Computed values

Compound	Space group	System	Method	Remark	Result
ordered Hg0.25Zn0.75S	P3m1, #156	(0001)-plane biaxial strain: -2%	PBEsol	-	volume 20.1 Å³ per atom
sodium monouranate	Cmmm, #65	-	revPBE0	without LO-TO splitting	highest Γ-point phonon frequency 725 1/cm
Hf4Mn	I4/m, #87	-	OFR2	-	formation energy per atom -0.06 eV/atom
HfPt2S2Se4	Cm, #8	-	rev-vdW-DF2	-	volume 21.7 Å³ per atom
AlAgF6	R-3, #148	ε_[0001] = -1%, uniaxial	r2SCAN	-	lattice parameter a 4.922 Å; unit cell dimension c 13.40 Å; crystallographic density Dx 4.410 g/cc; mean nearest-neighbour distance 1.841 Å; shortest F nearest-neighbour distance 1.806 Å; d_max from F to its first coordination shell 1.806 Å
ZrVNbSb	I4/mmm, #139	-	r2SCAN	-	density of states within about 0.2 eV of the Fermi energy 0.757 states/eV per atom
In5GaAs2Sb4	Pm, #6	ε_[010] = +1%, uniaxial	r2SCAN	-	volume 25.9 Å³ per atom
Ga2Al2As3Sb	P3m1, #156	-	HISS	-	theoretical min. direct gap 0.977 eV; directional harmonic mean hole mass ⟨1/mh*⟩⁻¹ 0.208 m_e; G_VRH 45.64 GPa; VRH Young's modulus 113.5 GPa; elastic constant C11 140.4 GPa; elastic constant C12 46.62 GPa
Zr5Si2C3	R-3m, #166	-	r2SCAN	-	crystallographic density Dx 5.828 g/cc; mean nearest-neighbour distance 2.414 Å; lattice parameter a 3.337 Å; unit cell dimension c 48.60 Å; mean distance between the silicon site and the 12 closest atoms 3.093 Å
Ba2OTe	P4/nmm, #129	(001)-plane biaxial strain: -2%	SCAN0	-	energy at which optical absorption first reaches 10 per micrometre 4.409 eV; R(589 nm) 13.73 %; refractive index at 589 nm 2.178; optical extinction coefficient at a wavelength of 589 nm 0.000; refractive index at 193 nm 2.597; optical extinction coefficient at a wavelength of 193 nm 1.262
Au3AsO6	Cmmm, #65	-	PBEsol	-	volume 12.8 Å³ per atom
Ti2Nb2B3	R-3m, #166	-	MACE-MPA-0 (machine-learned potential)	-	volume 12.9 Å³ per atom
Ti5Al3C	P6_3/mcm, #193	-	PET-OMAD-S (machine-learned potential)	-	K0 108 GPa
lanthanum scandate	Imma, #74	-	HSE06	doubtful: it includes the strain energy of another functional's geometry	formation energy per atom -3.72 eV/atom
Al2Ga2BP5	R3m, #160	R3m-ordered, unlike-pair fraction 43%	PET-OMAD-S (machine-learned potential)	-	volume 18.5 Å³ per atom
CoAg2CuIn2	P3m1, #156	-	r2SCAN	-	theoretical E_gap 0.00 eV
CuSc2AlO5	P3m1, #156	at the lattice parameters of CuGa2AlO5	LDA	-	theoretical E_gap 0.27 eV
C8H6N2O2Se4	P-1, #2	-	HSE06+D3(BJ)	doubtful: it includes the strain energy of another functional's geometry	formation energy per atom -0.06 eV/atom
CoPt3Ni4	Imm2, #44	(100)-plane biaxial strain: +2%	r2SCAN	-	net magnetization 0.81 Bohr magnetons per atom
Zr2ReTe6	C2/m, #12	-	HSE06	doubtful	near-EF spin polarization -37.81 %; largest atomic spin magnetic moment 1.766 μB
Ca5Pb4Al	P4/mmm, #123	at p = 2 GPa	r2SCAN	doubtful: the k-mesh, or the interpolation on it, may be too coarse	lattice parameter a 3.669 Å; unit cell dimension c 20.48 Å
K2Li4SbAs	Pmm2, #25	(001)-plane biaxial strain: +0.75%	r2SCAN	-	theoretical min. direct gap 1.178 eV
Mg6Rh2Pt	P-3m1, #164	-	HSE06	doubtful: it includes the strain energy of another functional's geometry	formation energy per atom -0.57 eV/atom
ordered TiIn0.5Al0.5	P4/mmm, #123	-	PBEsol	-	elastic constant C13 75.56 GPa; elastic constant C33 183.0 GPa; elastic constant C44 93.41 GPa; Poisson's ratio (Voigt–Reuss–Hill average) 0.257; longitudinal sound velocity vl (polycrystalline) 5.923 km/s; vt (polycrystal) 3.386 km/s
MoVS2Se2	P-6m2	-	optB88-vdW	-	net magnetization 0.11 Bohr magnetons per atom
InAlBSb3	P1, #1	Cm-ordered, unlike-pair fraction 71%	PBEsol	-	lattice parameter a 4.150 Å; unit-cell parameter b 6.073 Å; unit cell dimension c 7.303 Å; crystallographic density Dx 5.403 g/cc; mean nearest-neighbour distance 2.442 Å
MgHgZn2Te4	Aem2, #39	-	r2SCAN	-	directional harmonic mean hole mass ⟨1/mh*⟩⁻¹ 0.261 m_e; energy relative to the I-42m ordering -3.159 meV per atom
K2HgSe2	C2/m, #12	-	r2SCAN+D4	-	electron effective mass 0.38 m_e
C4H4N8O2	P2_1/c, #14	at p = 4.5 GPa	HSE06+D3(BJ)	without LO-TO splitting	highest Γ-point phonon frequency 3400 1/cm
Mg3NbAu4	P4/mmm, #123	(001)-plane biaxial strain: +1%	MS-PBEl	doubtful: the k-mesh, or the interpolation on it, may be too coarse	density of states within about 0.2 eV of the Fermi energy 0.398 states/eV per atom
C28H14Br2N4	P-1, #2	-	M06-SX	-	theoretical E_gap 0.43 eV
Ca2ScBiO6	Fm-3m, #225	-	LAK	-	volume 13.9 Å³ per atom